PET-MAD-S 1.6 (machine-learned potential) run on TiNb3S8 (P-3m1) (remark: doubtful: it includes the strain energy of another functional's geometry) finished: formation energy referenced to the P-3m1 phases of TiS2 and NbS2 = 3.116 meV/atom